Computed values

- orthorhombic Ta₃Mn₃Ir₃Al₂Tl (Imm2, no. 44): r2SCAN meta-GGA average bond length from Tl to its 8 closest atoms 2.738 Å